Calculated properties

formula	space group	system	method	remark	result
La2ZnAl3	R-3m	lattice parameters set to Sc2ZnAl3 values	HSE	without LO-TO splitting	ω_max(Γ) 444 1/cm
Hf3Zr3Rh4Cu2	I4/mmm	-	OFR2	-	atomic volume 17 Å^3/atom